rev-vdW-DF2 predicts that a sheet of AlIn2Se3 [P1] (2 layers) has a CBM effective mass of 0.17 m_0. DFT-r2SCAN gives Ba3 Hf2 O7 [I4/mmm] a CBM effective mass of 0.52 m_0.